Computed values

tetragonal perovskite strontium hafnium oxide, point defect Ag_Sr, sublattice concentration 1/6 by r²SCAN => substitutional energy 8.02 eV
titanium trialuminide (C2/m, monoclinic), point defect Sc_Ti, sublattice concentration 1/9 by PBEsol (remark: doubtful: it relaxed to a cell whose proportions differ from the given one's by over 8%) => substitutional energy 0.28 eV
ordered InP0.5As0.5 (P3m1, trigonal), point defect Sb_P (site 3 of 4), sublattice concentration 1/12 by PBEsol => substitutional energy 0.41 eV
Nb2O8TaV (P2/m, monoclinic), point defect Sc_Nb, sublattice concentration 1/4 by HSE06 => substitutional energy -3.82 eV
CrMo7N8 (P3m1, trigonal), point defect W_Mo (site 3 of 3), sublattice concentration 1/14 by HSE06 (remark: doubtful: it includes the strain energy of another functional's geometry) => substitutional energy 0.36 eV
As3Ga4In2P3 (P1, triclinic), point defect Cd_In (next to 2 As and 2 P), sublattice concentration 1/4 by HSE06 (remark: doubtful: it includes the strain energy of another functional's geometry) => substitutional energy 1.01 eV
F10HPPb2 (P-1, triclinic), point defect Sb_Pb, sublattice concentration 1/4 by r2SCAN+rVV10 => substitutional energy 2.91 eV
MnCo5Ge3 (P63/mcm), Zn substituting for Co (11-fold site), 1 in 20 by PBEsol (remark: not the ground state) => substitutional energy 0.85 eV